First-principles data

Crystal	Symmetry	System	Theory	Remark	Result
SiC	P6_3mc	bismuth substituting for silicon at a double Shockley-type stacking fault on (0001), (6,2) in Zhdanov notation,, 4H structure, stacking in Zhdanov notation toward the Si-polar face, net charge +1, ΔE = E(site) − E(bulk h site on the polar fault's lower-energy side)	r²SCAN (VASP)	not checked against measurements; uncertain by about 0.01 eV from the potential step across the fault	relative energy of the site in a cubic-stacked layer 0.9 Å from the fault centre towards the anion-terminated face 0.137 eV; segregation energy in a cubic-stacked layer 1.6 Å from the fault centre towards the cation face 0.202 eV; relative energy of the site in a cubic-stacked layer 3.5 Å from the fault centre towards the anion-terminated face 0.070 eV; segregation energy in a cubic-stacked layer 4.1 Å from the fault centre towards the cation face 0.278 eV; segregation energy in a cubic-stacked layer 14.2 Å from the fault centre towards the cation face 0.344 eV
InP	F-43m	gallium on an indium site at a coherent twin boundary (CTB) on (111), rotation twin, q = 0, ΔE = E(defect at twin) − E(defect in bulk)	r²SCAN (VASP)	not checked against measurements	E_site (hexagonal stacking, 1.3 Å from the fault midplane toward the anion face) 0.018 eV; segregation energy in a cubic-stacked layer 2.1 Å from the fault centre towards the cation face 0.001 eV; relative energy of the site in a cubic-stacked layer 4.7 Å from the fault centre towards the anion-terminated face 0.002 eV; segregation energy in a cubic-stacked layer 5.6 Å from the fault centre towards the cation face 0.000 eV